crystal, system, functional, remark, (0/-1) charge transition level above the VBM of amorphous Si3N4 [eV]
N vacancy near the interface of SiO2 on Si3N4, 0.7 Å into the a-Si3N4 from interface 1, r2SCAN, one site in one model; a metastable level in HSE06; the same calculation in HSE06 missed its lab check, 2.20